| Crystal | Symmetry | Method | Cell volume per atom [A^3/atom] |
|---|---|---|---|
| CaPtSi | P63/mmc | DFT-PBE | 21.3 |